Computed values

Ta2Be17 (No. 166), at the r2SCAN equilibrium geometry by HSE06 + Boltzmann transport with a constant mean free path (remark: the same calculation in r2SCAN missed its lab check) -> effective carrier density derived from the magnitude of the averaged Hall coefficient at 295 K 2.12 ×10²² cm⁻³, Hall mobility at 295 K normalized to a 1 nm mean free path 1.89 cm2/V·s
amorphous Si3N4 bearing 4.3 NH2 groups and 4.3 NH groups per square nanometer, O atom (bonded to C and Al; accepting 2 H bonds from N) of intact adsorbed AlMe2(OiPr), adsorbate coverage of 0.86 per nm² by HSE06 ΔSCF on r2SCAN+rVV10 geometries (remark: its lab check passed, but had no case like this; one small patch, and a learned potential made the glass; the surface is metastable, as it has a lower form) -> O 1s binding energy (referenced to the vacuum level of the adsorbate-free surface, calibrated to one measured line) 534.65 eV
a vacancy of O in free-standing monolayer BiOCl by r2SCAN+rVV10 with spin–orbit coupling (remark: such values missed their lab check) -> E(2+/0) - E_VBM 1.87 eV, E_CBM - E(2+/0) 0.98 eV, absolute (+2/0) transition level (vacuum level = 0) -5.87 eV, E(0/2-) - E_VBM 2.87 eV, E_CBM - E(0/2-) -0.02 eV, absolute (0/-2) transition level (vacuum level = 0) -4.87 eV
wurtzite gallium nitride (No. 186), Sb substituting for Ga (Sb_Ga), charge +1, spin 1/2, about C3v symmetry, nucleus: Ga with 4 N at 1.94 to 1.98 Å, 7.34 Å from the atom with the most spin by PBEsol on HSE06 geometries -> ⁶⁹Ga nuclear quadrupole coupling eQV_zz/h 8.53 MHz, spin-up minus spin-down electron count in the atom's Voronoi cell 0.001 electrons
rock-salt TaC (Fm-3m) by PBEsol -> lattice parameter a 4.439 angstrom [observed: a = 4.453 Å (B1 (NaCl type))]
cubic boron arsenide, H interstitial (H_i), charge state -1 by PBEsol (remark: from a small supercell, whose images affect the defect strongly) -> 4th to 6th shortest H–As interatomic distance 2.51 angstrom, radial spring constant between hydrogen and the 4th to 6th closest arsenic atoms 0.7 eV/Å²
perovskite SrTiO3 with 1 Sr replaced by La and 1 Ti by Al in a supercell of 4 formula units, lowest arrangement found, (001) film clamped to the lattice of LaNiO3, space group P2, pseudocubic axes a ≤ b by LDA (remark: the same calculation in r2SCAN+rVV10 missed its lab check; for one orientation of the dopants; r2SCAN+rVV10 missed a lab check of how strain shifts anatase's soft mode; omits the quantum motion that keeps real SrTiO3 non-polar) -> soft-mode wavenumber along a 183 1/cm, b-axis soft-mode frequency 151 1/cm, soft-mode frequency (E ∥ c) 155 1/cm, fraction of the a-axis ionic permittivity due to the soft mode 0.37, relative weight of the soft mode in the phonon part of the permittivity (E ∥ b) 0.42, Δε_soft/ε_ion along c 0.32
the gas-phase dissociation IrO2⁻ → IrO + O⁻ by ωB97M-V//ωB97X-D3(BJ) (remark: not checked against measurements; unsure, as CCSD(T) disagrees; includes a large, rough spin-orbit shift; a ground state's spin is unsure) -> E_diss at 0 K 7.26 eV
Ru(0001) with 1 ML of H in fcc sites, C atom (bonded to 3 H and N; one of 8 alike) of intact adsorbed Hf(NMe2)4, adsorbate coverage of 0.99 per nm² by RPBE ΔSCF on r2SCAN+rVV10 geometries (remark: not checked against measurements; partly dissociated, with a bond stretched by over 18%; a bond of the surface opens) -> C 1s core-level shift (CLS) referenced to C with 3 H and one N as neighbors in the free Hf(NMe2)4 molecule, with the adsorbate-free substrate's work function added -0.64 eV
wet-etch step in which aqueous HF2⁻ breaks the Si-O bond of the SiO2 cluster model SiF3-OSiH3, plus 3 explicit H2O, etchant conc. 1 M, proceeding associatively by DLPNO-CCSD(T)/CBS//B3LYP-D4 plus ωB97M-V/SMD solvation (remark: this method missed its lab check) -> ΔG(separated reactants → product complex) at 25 °C -40.0 kJ/mol
H-terminated Si(100)-(2×1) (one H per dimer atom), band of the Si-H stretch of SiH bonded to three Si (3 modes per cell) at the reacting site before the step Si-H* + Si(nPr)Cl3 → Si-Si(nPr)Cl2* + HCl, 1.2 nm² per periodic cell by PBEsol -> mean bond length ⟨r⟩ of the stretching bonds 1.506 angstrom
amorphous SiO2 surface bearing 4.1 OH groups per nm², (tert-butyl)(dimethylamino)dimethylsilane adsorbed, in-plane cell area 1.45 nm² by transition-state theory on optB88-vdW//r2SCAN+rVV10 (remark: not checked against measurements; one patch of a glass that a learned potential made; the slab has a lower form) -> molecular desorption activation energy from the local Arrhenius slope at 250 °C 1.19 eV, log10[k_des,mol (s⁻¹)] at 150 °C 5.2, log10[k_des,mol (s⁻¹)] at 250 °C 7.9, log10[k_des,mol (s⁻¹)] at 350 °C 9.8, log10[k_des,mol (s⁻¹)] at 450 °C 11.1
nickel monoaluminide (No. 221), tensile axis ∥ [100], all other σij = 0 by RPBE (remark: past the first instability in r2SCAN) -> σ_true (tension, ε = 40%) 27.5 GPa, σ_true (tension, ε = 42.5%) 29.6 GPa, σ_true (tension, ε = 45%) 31.5 GPa, σ_true (tension, ε = 47.5%) 33.0 GPa, σ_true (tension, ε = 50%) 34.2 GPa, σ_true (tension, ε = 52.5%) 35.1 GPa
alpha-alumina, Sb substituting for Al (Sb_Al), spin state with total moment 1 μB for defect charge -1 and 0 μB for defect charge -2 by HSE06 (remark: such values missed their lab check) -> reorganization energy in charge state -1, from the optimized geometry of charge state -2 1.56 eV, Huang–Rhys factor for lattice relaxation after the charge-state change -2 → -1, evaluated in charge state -1 33, accepting-mode phonon energy ħΩ for charge state -1, along the -1/-2 configuration coordinate 39 meV, reorganization energy in charge state -2, from the optimized geometry of charge state -1 1.50 eV, Huang–Rhys factor for lattice relaxation after the charge-state change -1 → -2, evaluated in charge state -2 31, accepting-mode phonon energy ħΩ for charge state -2, along the -1/-2 configuration coordinate 41 meV
the fourth transition state in the aqueous cleavage of the Si-N bond of Si(NH2)2F-NHSiH3 (a cluster model of silicon nitride) by H3PO4, 1 further explicit water, etchant at 1 mol/L, associative path; at this point: H transfer by B3LYP-D4/C-PCM -> d(Si–N) for the bond to the leaving group 1.770 angstrom, modulus of the imaginary frequency ωi 761 1/cm
H-transfer step from adsorbed CH3CHCH2 to the Rh(111) surface, CH3CHCH2* → CH3CHCH* + H* by optB88-vdW//rev-vdW-DF2 (remark: not checked against measurements) -> reaction energy for separately adsorbed reactants and products 0.01 eV
bare Mo(110) vs. amorphous Si3N4 (4.3 nm⁻² NH2, 4.3 nm⁻² NH), initial uptake of MoO2Cl2 after the inhibitor methanesulfonic acid (100 Pa; a layer with a one-molecule gap in each cell wherever it stays), precursor pressure at the surface 10 Pa by transition-state theory on rev-vdW-DF2//r2SCAN+rVV10 (no better than guessing on published processes) (remark: this method missed its lab check on sticking probabilities; first steps on ideal surfaces, not a film's selectivity; one patch of a glass that a learned potential made; the limits are for a further step that takes 1 s or no time; the slab has a lower form; this approach missed its lab check on selectivity; uptake on Mo(110) is rough; uptake on Si3N4 may be too high) -> lower bound on the uptake rate on Mo(110) relative to that on Si3N4 at 250 °C, as log10 -3.6, lower bound on the uptake rate on Mo(110) relative to that on Si3N4 at 400 °C, as log10 -5.7, lower bound on the uptake rate on Mo(110) relative to that on Si3N4 at 550 °C, as log10 -7.1, upper limit of log10 of the uptake rate on Mo(110) over that on Si3N4 at 250 °C 8.7, upper limit of log10 of the uptake rate on Mo(110) over that on Si3N4 at 400 °C 6.8, upper limit of log10 of the uptake rate on Mo(110) over that on Si3N4 at 550 °C 5.5
gas-phase dissociative ionization e⁻ + Hnacnac → CH3NHCCHC(CH3)NCH3 + CH3⁺ + 2 e⁻, parent molecule: N,N'-dimethyl-2,4-pentanediimine (enamine) by PBE0-D3(BJ)//ωB97X-D3(BJ) -> thermochemical threshold Eth(0 K) 14.22 eV
indium phosphide (No. 216), tensile axis ∥ [100], all other σij = 0 by r²SCAN -> strain perpendicular to both the pulling direction and [010] at 1% axial extension -0.4 %, strain perpendicular to both the pulling direction and [010] at 2.5% axial extension -0.9 %, strain perpendicular to both the pulling direction and [010] at 5% axial extension -1.7 %, strain perpendicular to both the pulling direction and [010] at 7.5% axial extension -2.4 %, strain perpendicular to both the pulling direction and [010] at 10% axial extension -3.1 %, strain perpendicular to both the pulling direction and [010] at 12.5% axial extension -3.7 %
LiF in its bulk form (Fm-3m), etch reaction LiF(s) + NH3(g) → LiF(NH3)(g) by RPBE//r2SCAN+rVV10 (remark: only r2SCAN+rVV10 has a lab check's verdict) -> overall ΔE per removed atom 1.50 eV
a shorted capacitor of wurtzite Al0.67Sc0.33N (0001) between Al(111) electrodes, 8 cation planes thick, ordered alloy with zigzag chains of the rarer cation, fcc Al strained to fit the film, abrupt single-domain model, with 1/3 O added for each outermost cation at its top interface, polarized toward the top interface by PBEsol with a finer k-mesh on r2SCAN+rVV10 geometries (remark: not checked against measurements; an electrode reconstructed; an electrode reconstructed in the reference capacitor; includes any change in the interface's reconstruction) -> uncorrected ΔEox (stoichiometric → oxidised interface, vs. O2 at 0 K) -4.51 eV per O added
low-density amorphous structure of InGaZnO4 at 4.75 grams per cubic centimetre, random O atom, defects: none by r2SCAN with a full core hole (remark: such values missed their lab check; a learned potential made the glass) -> average O K-edge NEXAFS onset energy (4 sites each bonded to 1 In and 2 Ga, 0.25 Mb cross-section criterion, 1 eV broadening, aligned using the experimental ZnO peak) 532.39 eV, O K-edge onset for O bonded to 1 In + 1 Ga + 1 Zn (σ = 0.25 Mb, 1 eV broadening, calibrated to expt. ZnO peak, avg. of 8 sites) 531.66 eV, average O K-edge NEXAFS onset energy (3 sites each bonded to 1 In and 2 Zn, 0.25 Mb cross-section criterion, 1 eV broadening, aligned using the experimental ZnO peak) 531.57 eV, centre of gravity of the oxygen K-edge absorption spectrum over 528–548 eV, with 1 eV broadening and calibration to the measured peak of ZnO, averaged across 32 sites 538.50 eV, O K-edge NEXAFS centroid position over 528–548 eV, lowest among 32 sites, after broadening by 1 eV and aligning to the peak measured for ZnO 538.02 eV, max E_centroid across 32 sites for O K-edge XAS (528–548 eV, 1 eV broadening, calibrated on the measured ZnO peak) 538.88 eV
gas-phase dissociative electron attachment e⁻ + CoCp(C2H4) → Co(C2H4)⁻ + Cp by r2SCAN-D4//ωB97X-D3(BJ) (remark: not checked against measurements; a ground state's spin is unsure) -> thermochemical threshold Eth(0 K) 3.46 eV
gas-phase reaction between SiH2Cl2 and NH2 yielding SiHCl2 and NH3 by abstraction by CCSD(T)//ωB97X-D3(BJ) -> molar reaction enthalpy ΔrH at T = 298 K -60.3 kJ/mol